Simulation summary

When the reaction Zr* + 4 F* + 2 Si(CH3)3(OCH3)(g) → Zr vacancy + ZrF2(OCH3)2(g) + 2 SiF(CH3)3(g) at a top Zr atom (originally bonded to 6 F) on β-ZrF4(100) (1.54 nm² cell) is calculated with ωB97M-V//r2SCAN+rVV10 (remark: r2SCAN+rVV10 missed its lab check on which materials etch), the overall reaction energy per atom removed is 3.24 eV. We ran rev-vdW-DF2//r2SCAN+rVV10 on the reaction Ga* + 3 F* + 3 SiCl4(g) → GaCl3(g) + 3 SiFCl3(g) at the added Ga atom (originally bonded to 6 F) on (01-12) GaF3 with one additional GaF3 unit (2.01 nm² surface cell) (remark: r2SCAN+rVV10 missed its lab check on which materials etch) and found that its overall reaction energy per atom removed is -0.39 eV.